r²SCAN + T-matrix and Boltzmann transport gives Ca_C in 4H-CSi (4H polytype, hexagonal (h) C site, charge -1, 1 unpaired electron, Ca relaxed off the site, no free-carrier scattering, 1e20 defects/cm³) (remark: this method missed its lab check on dopants that give free carriers; the defect's scattering is probably a little low; leaves out scattering by the defect's spin or reorientation; rough, as an atom is too loosely held to be harmonic; its structure depends on the supercell's size) an average defect scattering rate of 2 THz phonons from the force-constant difference alone of 0.62 ns⁻¹, an average defect scattering rate of 3 THz phonons from the force-constant difference alone of 120 ns⁻¹, an average defect scattering rate of 4 THz phonons from the force-constant difference alone of 12 ns⁻¹, an average defect scattering rate of 6 THz phonons from the force-constant difference alone of 130 ns⁻¹, an average defect scattering rate of 8 THz phonons from the force-constant difference alone of 200 ns⁻¹ and an average defect scattering rate of 12 THz phonons from the force-constant difference alone of 170 ns⁻¹.